| compound | system | method | remark | result |
|---|---|---|---|---|
| amorphous SiO2 with 4.1 OH per nm² | reaction OH* + BuPO3H2 → O2P(OH)Bu* + H2O (BuPO3H2 = butylphosphonic acid), 1.45 nm² cell | rev-vdW-DF2//r²SCAN+rVV10 | r2SCAN+rVV10 missed its lab check on barriers; one patch of a glass that a learned potential made; the slab has a lower form | surface reaction barrier starting from the adsorbed state 1.00 eV; transition-state energy relative to the separated reactants -0.52 eV |
| (0001)-oriented β-Si3N4 covered by NH2 and NH species at respective areal densities of 6.0 and 6.0 per nm² | etch step (*N)2(*NH)SiF + HF(g) → (*N)2SiF2···*NH2 (HF adding across the Si-N back bond (to *NH); biaxially strained by +4%), 1.62 nm² supercell | HSE06-D3(BJ)//r²SCAN+rVV10 with a ωB97M-V cluster correction | r2SCAN+rVV10 missed its lab check on barriers; a higher saddle may lie on the way | E_act (adsorbed reactants → TS) 1.27 eV; transition-state energy relative to the separated reactants 0.59 eV; reverse activation energy 0.44 eV |
| (110) surface of silicon with every outermost atom terminated by a single hydrogen atom | etch step (*Si)(*SiH)2SiF + HF(g) + NH3(g) → (*Si)(*SiH)SiF2 + *SiH2 + NH3(g) (HF breaking the Si-Si chain bond, with NH3 as the proton's relay), 1.25 nm² supercell | HSE06-D3(BJ)//r²SCAN+rVV10 | r2SCAN+rVV10 missed its lab check on barriers | E_act (adsorbed reactants → TS) 1.50 eV; transition-state energy relative to the separated reactants 0.56 eV; reverse activation energy relative to the adsorbed products 1.07 eV |
| H-terminated Si0.5Ge0.5(001)-(2×1) at the in-plane lattice parameter of Si (−2.0% strain) | reaction H* + H* → H2(g) (recombinative desorption) at neighbouring atoms of two dimers in one row (Si-H and Ge-H), surface cell area 2.36 nm² | HSE06-D3(BJ)//r²SCAN+rVV10 with a ωB97M-V cluster correction | r2SCAN+rVV10 missed its lab check on barriers; one random arrangement of the alloy | E_act 2.35 eV |
| amorphous Al2O3 with 7.2 OH per nm² | reaction O-H* + HfCpCl3 → O-HfCl3* + CpH (HfCpCl3 = trichloro(cyclopentadienyl)hafnium), 1.11 nm² cell | HSE06-D3(BJ)//r²SCAN+rVV10 | r2SCAN+rVV10 missed its lab check on barriers; a higher saddle may lie on the way; includes a surface proton's move; one patch of a glass that a learned potential made; other bonds change too; the slab has a lower form | surface reaction barrier starting from the adsorbed state 1.29 eV |
| (110) surface of germanium with every outermost atom terminated by a single hydrogen atom | etch step (*Ge)(*GeH)2GeH + H2O(g) → (*GeH)2GeH(OH) + *GeH (H2O breaking the Ge-Ge back bond), 1.36 nm² supercell | HSE06-D3(BJ)//r²SCAN+rVV10 with a ωB97M-V cluster correction | r2SCAN+rVV10 missed its lab check on barriers; a higher saddle may lie on the way; the saddle covers only a later part of the step | E_act (adsorbed reactants → TS) 1.63 eV; transition-state energy relative to the separated reactants 1.50 eV; overall activation barrier ΔE‡ (largest uphill difference between any state and a subsequent one) 1.63 eV |
| amorphous HfO2 with 6.7 OH per nm² | reaction Hf(NEtMe)4 → HfC12H32N4(H)* (in which the surface's O-H bond parts, with what it took from the surface in brackets; Hf(NEtMe)4 = tetrakis(ethylmethylamido)hafnium) at a full inhibitor layer of trimethoxy(propyl)silane (bound by Si(nPr)(OMe)3 + H* → SiC5H13O2* + CH4O; 2.5 per nm²), less one molecule per cell,, 1.19 nm² cell | HSE06-D3(BJ)//r²SCAN+rVV10 | not checked against measurements; crowded by its periodic images; one patch of a glass that a learned potential made | surface reaction barrier starting from the adsorbed state 0.52 eV |